r2SCAN meta-GGA predicts that slip by 1/3[1-100] on (0001) in ZnO (P63mc) (in the glide set) has a slip vector magnitude of 1.868 Å.
r2SCAN meta-GGA gives shear displacement of 1/3[-12-10] across the (10-10) slip plane in Ge (P6_3/mmc, no. 194) (slip between atomic layers separated by 2.31 Å) a slip vector magnitude of 3.997 Å.
r2SCAN meta-GGA predicts that shear displacement of 1/3[1-100] across the (0001) slip plane in AlN (P6_3mc, no. 186) (glide set, electron-doped to 10×10²⁰ e⁻/cm³) has a slip vector magnitude of 1.794 Å.
r2SCAN meta-GGA predicts that shear displacement of 1/6[11-2] across the (111) slip plane in Ru (Fm-3m, no. 225) (2% biaxial compressive strain in the plane) has a slip vector magnitude of 1.515 Å.
r2SCAN meta-GGA gives slip by 1/6[11-2] on (111) in GaSb (F-43m) (in the glide set, beside an intrinsic fault, as in twinning) a slip vector magnitude of 2.504 Å.